Computed values

Within r2SCAN+rVV10, Na2MnNpTe4 (P2/m) is found to have a total magnetic moment per atom of 1.00 μ_B/atom.